First-principles data

| formula | symmetry | case | functional | remark | substitution energy [eV] |
|---|---|---|---|---|---|
| Cu3P2O8 | R3 | substitutional Si on the P site (Si_P) (site 2 of 2), 1/4 substitution | PET-OMat-S+D3(BJ) (machine-learned potential) | not the ground state | 0.63 |
| Y3InO | P63/mmc | S substituting for O, 1 in 6 | LDA | doubtful: it includes the strain energy of another functional's geometry | 3.31 |
| FeAl3Si2 | Pbcn | As substituting for Si, 1 in 8 | GGA-PBEsol | - | 0.08 |
| Zr3Se2Te4 | P-3m1 | substitutional Bi on the Se site (Bi_Se), 1/8 substitution | LDA | doubtful: it includes the strain energy of another functional's geometry | 2.23 |
| ScZrSi | P31m | substitutional Ge on the Si site (Ge_Si) (next to 6 Sc and 3 Zr), 1/18 substitution | HSE06 | - | -0.08 |
| ScAg2Sb | P4/mmm | substitutional Hf on the Sc site (Hf_Sc), 1/8 substitution | HSE06 | - | 1.07 |
| CaGeO3 perovskite | Pnma | substitutional Ga on the Ge site (Ga_Ge), 1/8 substitution | r²SCAN | - | 1.28 |
| RaHfO3 | Pm-3m | substitutional K on the Ra site (K_Ra), 1/8 substitution | r²SCAN | - | 4.28 |